Sc4Ti2Sn3C3 (space group #15)
functional: r²SCAN
density of states at the Fermi energy including spin-orbit interaction: 0.33 per eV per atom